Calculated properties

| compound | symmetry | theory | hole conductivity effective mass (directional harmonic mean) [m_0] |
|---|---|---|---|
| PbLaPSe | R3m | r2SCAN | 0.282 |